CsPt2Cd intermetallic [P63/mmc, No. 194] was studied in PBE, where its volume equals 31.3 Å³/atom.

MAB phase Mo2AlB2 (010) (alternative slab cut) was studied in r2SCAN+rVV10, where its surface energy equals 2.87 J/m².

Within PBEsol, PdAgGe [P-62m] is found to have a net magnetic moment μ of 0.00 μB per atom.

Na3B7O12 [I-43d, No. 220] was studied in r²SCAN, where its mass per unit volume equals 2.67 g/cm^3, its signed distance to the hull of all other phases (positive above) equals 8 meV atom⁻¹ and its atomisation energy per atom equals 6.21 eV per atom. Measurements on (Na2O)0.30(B2O3)0.70 (alloy, amorphous) find a density of 2.34 g/cm³ (annealed glass, batch composition, Archimedes in kerosene).

The (10-12) face of BiCuTe2 (bismuth copper telluride) [P3m1, No. 156] was studied in r2SCAN+rVV10, where its surface energy equals 0.38 J/m².

Within r²SCAN, Ni3Cu2Sb6 [P-3m1] is found to have a volume of 19.0 Å³/atom.

20 µm of 3C-Ga3InN4, doped to 2e15 cm⁻³ was studied in PBEsol, where its formation energy relative to the binaries equals 49.4 meV atom⁻¹.

Ta7Mo2Sb [P4/nmm] was studied in r2SCAN+rVV10, where its net magnetic moment μ equals 0.00 μB per atom.